Computed values

Calculations on an iron substitutional on carbon (Fe_C) in beta-silicon carbide (charge state +3, 3 unpaired electrons, off-site Fe resembling a vacancy-interstitial pair, free-carrier scattering neglected, defect concentration 1 × 10²⁰ cm⁻³) with PBEsol (partly with r2SCAN force constants) + T-matrix and Boltzmann transport (remark: the same calculation in r2SCAN missed its lab check on dopants that give free carriers; the defect's scattering is probably a little low; leaves out scattering by the defect's spin or reorientation; may not be converged in the phonon mesh; from a small supercell, whose images affect the defect strongly) yield a relative lowering of the 300 K lattice thermal conductivity of 67 % and an additional thermal resistivity at 300 K of 4.2 m K/kW.
With r2SCAN + T-matrix and Boltzmann transport, we obtain for a sodium substitutional on aluminum (Na_Al) in aluminum antimonide (charge state -2, free-carrier scattering neglected, defect concentration 1 × 10²⁰ cm⁻³) (remark: this method missed its lab check on dopants that give free carriers; the defect's scattering is probably a little low) a relative lowering of the 300 K lattice thermal conductivity of 73 % and an additional thermal resistivity at 300 K of 43 m K/kW.